Simulation summary

Compound  Symmetry  System  Functional  Remark  Thermoelectric power (TEP) at 300 K with doping of 1e+18 per cubic centimetre [μV/K]  Thermoelectric power (TEP) at 300 K with doping of 1e+19 per cubic centimetre [μV/K]  Thermoelectric power (TEP) at 300 K with doping of 1e+20 per cubic centimetre [μV/K]  Thermoelectric power (TEP) at 300 K with doping of 1e+21 per cubic centimetre [μV/K]
Li2PtF6  P42/mnm  free holes  r²SCAN+SOC  The holes are so heavy that they may hop rather than move in bands, which the calculation assumes  847  648  450  249